DFT results

[ωB97M-V//ωB97X-D3(BJ)] electron-impact dissociative attachment of SiH3I gas forming SiH2I and H⁻ (remark: not checked against measurements): thermochemical reaction threshold ΔE(0 K) = 3.06 eV